Computed values

With r²SCAN, we obtain for Cd4BeSe5 in I-4, No. 82 a calculated band gap of 1.48 eV.

With GGA-PBEsol, we obtain for Pd2PtAl in P4/mmm a calculated band gap of 0.00 eV.

With MS-PBEl, we obtain for a (010) film of BaRh2In5 (about 8 Å thick (on the ordered crystal's own axes)) a calculated band gap of 0.00 eV.

With SOGGA, we obtain for a thin film exposing the (100) face of CuNiLaSi2 (≈8-Å-thick layer, indices in the ordered crystal's lattice basis) a calculated band gap of 0.00 eV.

Calculations on the (11-20) surface of In2AlN3 in P-3m1 (7.9 Å film) with r²SCAN yield a calculated band gap of 0.00 eV.

Calculations on a (10-10) slab of GaCu2Y3Mg3 in P-62m, No. 189 (12.9 Å thick film) with HISS yield a calculated band gap of 0.00 eV.

As measured, bulk SnCa2 (PbCl2 type, Pnma) has a band gap of 0.9 eV. Calculations on a (111) slab of antifluorite SnCa2 (8.6 Å thick film) with HSE yield a calculated band gap of 1.24 eV.

Calculations on the (10-10) surface of Pd6Sn2Si in P-62m (12.0 Å film) with HSE yield a calculated band gap of 0.00 eV.

Calculations on a 2D sheet of RhSbSe4 in C2/m, No. 12 (1L nanosheet) with LDA yield a calculated band gap of 0.77 eV.

Calculations on Ba2SiSe3S2 in Cm with HSE yield a calculated band gap of 1.95 eV.

With HISS, we obtain for a 2D sheet of YSI in Pmmn, No. 59 (1L nanosheet) a calculated band gap of 4.24 eV.

With GGA-PBEsol, we obtain for Fe8Ni in I4/mmm a calculated band gap of 0.00 eV.